amorphous InGaO_x (In/Ga = 2/1), In atom (bonded to 5 O and 1 H; to 6 O without the defect; 1.90 Å from the defect) at interstitial H (charge -1; as H on metal; nearest metals Ga at 1.7 Å, In at 1.9 Å, Ga at 3.0 Å, In at 3.2 Å and In at 3.4 Å)
functional: r²SCAN
remark: such values missed their lab check, which had only other elements; a learned potential made the glass; the structure isn't a minimum in HSE06; usually not the lowest form at this charge
quadrupole coupling C_Q of ¹¹⁵In: -171 MHz
field-gradient asymmetry η: 0.52

CoSi (P213), free-standing 1.32 nm diameter [111] nanowire, 98 atoms per repeat, as Co49Si49
functional: PBEsol on rescaled r²SCAN geometries
largest atomic magnetic moment: 1.08 μB
lowest atomic magnetic moment (negative if opposed to the largest): -0.09 μB
net sum of the atomic magnetic moments (per 98-atom cell): 13.29 μB

tetragonal BaTiO$_{3}$ (No. 99), strontium at the barium position
functional: DD-RSH-CAM
remark: the perfect host is probably unstable at 0 K; this charge state isn't settled
distance from the Sr atom to its nearest neighbour, O (charge +2): 2.51 Å
displacement of the Sr atom from the lattice site (charge +2): 0.18 Å

InGaZnO$_{4}$, O recoil, layered, Ga/Zn-ordered structure, axes b < a < c, bonded to 2 Ga and 2 Zn, 182-atom cell at 0 K, kicked about 3° off [-100], 58° from pointing at a bonded neighbour, on a line that passes 0.5 Å from the Ga atom 3.9 Å ahead, one trajectory after a recoil of 24.8 eV
functional: r²SCAN molecular dynamics
remark: may be off, as a trajectory didn't conserve energy well
potential energy over the perfect crystal's (at 2.6 fs): 1.23 eV
potential energy over the perfect crystal's (at 3.91 fs): 2.21 eV
potential energy over the perfect crystal's (at 5.92 fs): 3.48 eV
potential energy over the perfect crystal's (at 8.7 fs): 4.58 eV
potential energy over the perfect crystal's (at 12.31 fs): 6.65 eV
potential energy over the perfect crystal's (at 18.63 fs): 17.70 eV

cation-codoped polar orthorhombic HfO$_{2}$ containing Mg (6.25% of cation sites) and Mo (6.25% of cation sites), stress-free, one quasi-random Hf28Mg2Mo2O64 cell
functional: r²SCAN
remark: not checked against measurements
Hill bulk modulus: 185 GPa
Hill shear modulus: 104 GPa

Ni_1 on Ta(100)
functional: transition-state theory on r²SCAN+rVV10
remark: this method missed its lab check on barriers
rate per path of hopping in the easiest direction (25 °C): 1.1e-10 s⁻¹
rate per path of hopping in the easiest direction (100 °C): 3.6e-06 s⁻¹
rate per path of hopping in the easiest direction (250 °C): 0.52 s⁻¹
rate per path of hopping in the easiest direction (400 °C): 370 s⁻¹

reaction Ru(C6H6)(chd)* → Ru(cyclo[CCHCHCHCHCH])(chd)* + H* on Al-terminated RuAl(100) precovered with 6.2 CH3 per nm², 1.61 nm² cell, chd: 1,3-cyclohexadiene
functional: harmonic transition-state theory on r²SCAN+rVV10//rev-vdW-DF2
remark: the same calculation in rev-vdW-DF2 missed its lab check on clean surfaces' barriers; the barrier may be too high, as the path starts above the reactants' lowest state; may be too fast, as any rise to the separated fragments isn't counted
log10 of the forward rate constant in s⁻¹ (200 °C): -9.5
log10 of the forward rate constant in s⁻¹ (300 °C): -5.7
log10 of the forward rate constant in s⁻¹ (400 °C): -3.0
log10 of the reaction probability per collision from the gas (300 °C, if the layer doesn't block it): -16.1

amorphous indium gallium zinc oxide with an atomic ratio of In:Ga:Zn = 3:2:1, In atom (bonded to 6 O; 3.47 Å from the defect) at an O vacancy with one H 6.8 Å away (charge +1; as H on metal; the missing O was bonded to 2 In, 1 Ga and 1 Zn; the metals nearest to the vacant site are Zn at 1.9 Å, In at 1.9 Å, Ga at 2.3 Å, In at 2.5 Å and In at 3.4 Å)
functional: r²SCAN
remark: such values missed their lab check, which had only other elements; a learned potential made the glass; includes a lasting rearrangement of the glass; the sign means little, as η is near 1
quadrupole coupling C_Q of ¹¹⁵In: 218 MHz
field-gradient asymmetry η: 0.93

Co (No. 225), (5 -1 1) face, unreconstructed, vicinal to (100)
functional: LDA on rescaled PBEsol geometries
remark: not checked against measurements
work function: 4.91 eV

VAl$_{3}$ (No. 139), D022 structure, in tension along [001], other stresses relaxed
functional: r²SCAN
remark: run without spin, though a magnetic state lies lower at the highest stress; past the first instability in r2SCAN
stiffness of the softest long-wavelength acoustic wave (at 17.5% tensile strain): -1.4 GPa
stiffness of the softest long-wavelength acoustic wave (at 20% tensile strain): -179.5 GPa

first intermediate in the aqueous cleavage of the Ge-O bond of Ge(OGeH$_{3}$)$_{2}$(OH)-OGeH$_{3}$ (a cluster model of GeO$_{2}$) by water, 3 further explicit waters, in pure water, associative path; at this point: adduct
functional: ωB97M-V/SMD//B3LYP-D4
Ge-O Wiberg bond order (bond to the leaving group): 0.71
intrinsic atomic orbital charge on the central Ge: 1.70 e
intrinsic atomic orbital charge on the leaving O: -0.92 e

bare InAs(110) surface, surface As atom (bonded to 3 In, and to In of the adsorbate; 0.3 Å below the adsorbate-free surface's top heavy atom) beside the adsorbed product of the step InMe3 → InMe2* + Me*, coverage 0.64 per nm²
functional: PBEsol ΔSCF on r²SCAN+rVV10 geometries
remark: its lab check passed, but had no case like this; the product may have lower forms
core-level As 3d5/2 binding-energy shift (relative to the substrate's own line): 0.12 eV

F$_{2}$/wz-ZnO(10-10), hydroxylated (terminal OH: 3.0 nm⁻², bridging OH: 3.0 nm⁻², H$_{2}$O: 3.0 nm⁻²), coverage 0.75 per nm², reacted: split into OHF (with OH from the surface, unbound) and F (on Zn), 1 F-F bond opened
functional: RPBE-D3//r²SCAN+rVV10
remark: not checked against measurements; other products may be lower
reactive adsorption energy from the gas (negative if exothermic): -1.95 eV

P21/c Hf$_{0.25}$Zr$_{0.75}$O$_{2}$ with 6.25% of the cations replaced by Ti, stress-free, one quasi-random Zr23Hf7Ti2O64 cell
functional: PBEsol
remark: not checked against measurements
calculated band gap (counting any defect levels): 2.99 eV

reaction Sc(MeCp)3* → Sc(cyclo[C(CH2)CHCHCHCH])(MeCp)2* + H* on Sc/Si-terminated ScSi(010) (axes c < a < b)
functional: harmonic transition-state theory on optB88-vdW//rev-vdW-DF2
remark: the same calculation in rev-vdW-DF2 missed its lab check on barriers; an adsorbate's ring lies on the surface, and has nearly left its metal
log10 of the backward rate constant in s⁻¹ (300 °C, per site at unit coverages): -4.6

vacancy-compensated Nd-doped Pca2₁ ZrO$_{2}$, Nd on 6.25% of cation sites and vacancies on 1.56% of O sites, (111) film at -2% biaxial strain, one quasi-random Zr30Nd2O63 cell
functional: r²SCAN+rVV10
remark: not checked against measurements
mean optical permittivity: 4.99

bare InP(110) surface, C atom (bonded to 3 H and C; one of 2 alike) of intact adsorbed acetylacetone (enol), coverage 0.68 per nm²
functional: r²SCAN ΔSCF on r²SCAN+rVV10 geometries
remark: not checked against measurements
core-level C 1s binding-energy shift (relative to C bonded to 3 H and C in gaseous Hacac, a mean over 2 such atoms): -0.60 eV
initial-state part of the C 1s shift (relative to C bonded to 3 H and C in gaseous Hacac, a mean over 2 such atoms): 0.91 eV
final-state (screening) part of the C 1s shift (relative to C bonded to 3 H and C in gaseous Hacac, a mean over 2 such atoms): -1.51 eV

β-Ga$_{2}$O$_{3}$, complex of calcium at the gallium position and germanium at the gallium position, charge +1, spin 1/2, on the Ga site with 4 O at a mean 1.84 Å and the Ga site with 6 O at a mean 2.00 Å, about C1 symmetry, nucleus: Ge with 4 O at 1.73 to 1.77 Å, part of the defect, 4.85 Å from the atom with the most spin
functional: PBEsol on HSE06 geometries
quadrupole coupling eQVzz/h of ⁷³Ge: -28.5 MHz
net spin on the atom (in its Voronoi cell): 0.000 electrons

pristine GaAs(001) c(4×4)β, reaction NH3(g) → NH2* + H* (dissociative adsorption) at the two atoms of one dimer (bare As and bare As), the dimer is the middle one of its block, 1.28 nm² cell
functional: transition-state theory on HSE06-D3(BJ)//r²SCAN+rVV10
remark: r2SCAN+rVV10 missed its lab check on barriers
log10 of the rate of crossing the barrier in s⁻¹ (from the gas at 1 Torr, per free site, 400 °C): -12.8
log10 of the rate of crossing the barrier in s⁻¹ (from the gas at 1 Torr, per free site, 550 °C): -9.9
log10 of the rate of crossing the barrier in s⁻¹ (from the gas at 1 Torr, per free site, 700 °C): -7.9
log10 of the rate constant of crossing the barrier in s⁻¹ (from the adsorbed state, 400 °C): -6.1
log10 of the rate constant of crossing the barrier in s⁻¹ (from the adsorbed state, 550 °C): -3.0
log10 of the rate constant of crossing the barrier in s⁻¹ (from the adsorbed state, 700 °C): -0.8

[Bi(C$_{3}$H$_{4}$N$_{2}$)$_{2}$(H$_{2}$O)$_{6}$]³⁺ in aqueous solution, distorted dodecahedral, singlet, ligand bound by 2 ring N, protonated at ring N ×2; ligand, in any protonation state: pyrazole
functional: ωB97M-V/SMD//B3LYP-D4 with no outer waters
lowest Wiberg bond order from Bi to the ligand's ring N: 0.42
highest Wiberg bond order from Bi to the ligand's ring N: 0.43
lowest Wiberg bond order from Bi to water: 0.15
highest Wiberg bond order from Bi to water: 0.25

Ta$_{2}$N (No. 162), phosphorus interstitial migration, at rest P takes a site of N and pushes that atom out, in the fastest direction, within the (001) plane
functional: PBEsol + harmonic transition-state theory on rescaled r²SCAN geometries and vibrations
remark: not checked against measurements; the lowest interstitial has a host atom off its site, which may take a high barrier to reach; in the undisturbed crystal it would dissolve less, bind to vacancies more strongly and perhaps move faster; one saddle of the network is mostly a move of host atoms, with an assumed prefactor; reaching this path from the most stable site may cost more
log10 of the diffusivity in m²/s (100 °C): -42.0
log10 of the diffusivity in m²/s (400 °C): -26.3
log10 of the diffusivity in m²/s (800 °C): -19.0
activation energy of diffusion (Arrhenius slope at 400 °C): 2.61 eV
log10 of the diffusion prefactor D0 in m²/s (400 °C): -6.7

amorphous TiSi2O6, reaction Si-O + H2O → Si-OH + H-O of one molecule with one Si-O bond, at one 1.61 Å bond picked as typical, with the attacked Si bonded to 4 O, and the leaving O to 1 Si and 1 Ti at an angle of 139° to the bond
functional: transition-state theory on r²SCAN+rVV10
remark: not checked against measurements; a learned potential made the glass; other bonds change too; the search is unsure in glasses with a metal; the attacked bond doesn't fully break; a higher saddle may lie on the way; counted from a lower form of the glass; no tunnelling or back reaction
log10 of the rate per bond in s⁻¹ (in equilibrium with the gas at 1 bar, 400 °C): -2.0
log10 of the rate per bond in s⁻¹ (in equilibrium with the gas at 1 bar, 900 °C): 1.0

C vacancy near the interface of a SiO$_{2}$ layer on 4H-SiC(1-100), 2.0 Å into the 4H-SiC from interface 1, at a site bonded to 4 Si
functional: HISS
remark: one site in one model; a metastable level in HSE06; the same calculation in HSE06 missed its lab check
transition level above valence band of 4H-SiC (0/-1): 3.28 eV
transition level above valence band of 4H-SiC (-1/-2): 3.26 eV

β-phase PbF$_{2}$(111), reaction Pb* + 2 F* + SiH4(g) → Pb vacancy + PbHF(g) + SiH3F(g) at a top Pb atom (originally bonded to 7 F), 1.35 nm² cell
functional: HSE06-D3(BJ)//r²SCAN+rVV10
remark: r2SCAN+rVV10 missed its lab check on which materials etch; may include a rearrangement of the surface; the vacancy's form may be peculiar to r2SCAN+rVV10
overall reaction energy per atom removed: 3.25 eV